Simulation summary

* BeZn$_{3}$HgTe$_{5}$ (P1, triclinic): HSEsol (remark: doubtful: it includes the strain energy of another functional's geometry) ΔH$_{mix}$ relative to BeZn$_{4}$Te$_{5}$ (I$\bar{4}$) and BeHg$_{4}$Te$_{5}$ (I$\bar{4}$) 1.776 meV atom⁻¹
* BeZnHg3Te5 (P1): OFR2 (remark: doubtful: it includes the strain energy of another functional's geometry) ΔH$_{mix}$ relative to BeZn$_{4}$Te$_{5}$ (I$\bar{4}$) and BeHg$_{4}$Te$_{5}$ (I$\bar{4}$) 2.663 meV atom⁻¹